Task: estimate the r2SCAN+rVV10 with HSE06 band edges result for C_{As} in indium monoarsenide (using elemental reference phases for the atomic chemical potentials) (remark: not checked against measurements).
Answer: formation energy (E_F = E_g/2) 3.44 eV and favoured charge state with the Fermi energy at the middle of the band gap -1 e